Calculated properties

1. baddeleyite (ZrO₂), silicon incorporated on the zirconium sublattice, charge 0, atom: Zr with 7 O at 2.02 to 2.28 Å, 3.9 Å from the defect: r2SCAN ΔSCF (remark: such values missed their lab check, which had only other elements) Zr 3d core-electron binding energy shift (ΔCEBE) relative to the pristine lattice 0.37 eV, initial-state contribution to the Zr 3d core-level shift relative to the perfect crystal 0.40 eV, core-hole screening component of the zirconium 3d XPS chemical shift vs. the defect-free crystal -0.03 eV
2. ordered Hf₀.₅Zr₀.₅O₂ (space group Pc), complex formed by carbon incorporated on the oxygen sublattice and an interstitial hydrogen atom, polar orthorhombic phase, Hf and Zr in alternate (001) planes, charge +1, on the O site with 2 Zr at 2.04 to 2.16 Å and 1 Hf at 2.13 Å, atom: Zr with 6 O at 2.03 to 2.27 Å and 1 C at 2.12 Å, 2.1 Å from the defect: PBEsol ΔSCF on r2SCAN geometries (remark: such values missed their lab check, which had only other elements) Zr 3d core-electron binding energy shift (ΔCEBE) relative to the pristine lattice -0.74 eV
3. orthorhombic Hf0.5Zr0.5O2(100) on amorphous SiO2, Zr atom (bonded to 7 O at 2.03 to 2.37 Å; 6.3 Å into the orthorhombic Hf0.5Zr0.5O2 from the interface) in a stack: HSE06 ΔSCF (remark: atoms' shifts narrowly missed their lab check; one small model of the interface; the alloy is an ordered stand-in) Zr 3d CLS (ref. mean BE inside o-Hf₀.₅Zr₀.₅O₂) -0.02 eV
4. amorphous Al₂O₃ with an amorphous ZrO₂ overlayer, Zr atom (bonded to 7 O at 2.02 to 2.43 Å; 0.4 Å into the amorphous ZrO2 from the interface) in a stack: HSE06 ΔSCF (remark: atoms' shifts narrowly missed their lab check; one small model of the interface) Zr 3d BE shift (reference: mean peak position inside the amorphous ZrO₂ film) 0.41 eV
5. monoclinic ZrO2(001) on amorphous SiO2, Zr atom (bonded to 7 O at 2.07 to 2.35 Å; 6.3 Å into the monoclinic ZrO2 from the interface) in a stack: HSE06 ΔSCF (remark: atoms' shifts narrowly missed their lab check; one small model of the interface) Zr 3d core-electron binding energy (CEBE) minus its mean inside the monoclinic ZrO₂ 0.00 eV